{"formula": "Al15Pt7Ti8", "sg": "Imm2, no. 44", "xc": "r2SCAN", "net spin moment μS from a spin-orbit calculation [μB per formula unit]": 0.92}